Compound; Space group; Functional; Remark; Result; measured
orthorhombic PbHgIn₂Te₄; I222; r2SCAN+rVV10; -; "density 7.78 g/cm³; energy above competing phases 107 meV/atom; cohesive energy 2.68 eV/atom; states at Fermi level 0.02 per eV per atom"; -
cubic KTl₂AlF₆; Fm3̄m; DFT (PBE); -; magnetic moment 0.00 μB per atom; -
cubic ordered RbMg₀.₅Zn₀.₅F₃; Fm3̄m; HSE06 hybrid DFT; -; calculated least direct gap 8.25 eV; -
ThSiTe; I4/mmm; r2SCAN meta-GGA; -; "density 7.97 g/cm³; cohesive energy 5.30 eV/atom; states at Fermi level 0.20 per eV per atom"; ThSiTe (tetragonal, P4/nmm): density 7.97 g/cm³ (powder, directly measured)
Rb6I3Cl; R-3c; r2SCAN+rVV10; -; calculated band gap 0.18 eV; -
vanadium(IV) oxide(M); -; r2SCAN+U+rVV10; the magnetic order is undecided; "largest atomic moment 0.82 μB; magnetisation 0.40 T; lead of parallel spins over the best other order 0.0 meV per magnetic atom"; -
rhombohedral FePdF₆; R3̄; r2SCAN+U; -; magnetic moment 0.50 μB per atom; -
YOsIrB2; C2/c; r2SCAN meta-GGA; -; bulk modulus 209 GPa; -
orthorhombic TaW₇H; Pmm2; HSE06 hybrid DFT; -; calculated band gap 0.00 eV; -
rhombohedral ordered Na₀.₅Li₀.₅MgF₃; R3; DD-r2SCANH; -; excess of the least direct gap over the band gap by DD-r2SCANH 0.01 eV; -
antifluorite magnesium methanide; -; AFQMC on cohesion (with the RPA's size correction); -; "cohesive energy by AFQMC 3.40 eV per atom; share of the cohesive energy that comes from correlation 40 %"; -
orthorhombic TbNiGa₂; Cmcm; DFT (PBE); -; "density 8.43 g/cm³; energy above competing phases -32 meV/atom; states at Fermi level 0.43 per eV per atom"; -